Computed values

BaRhGe₃ in I4mm, No. 107, (100) facet, thickness t = 9.0 Å
functional: DFT (PBEsol)
work function: 3.6 eV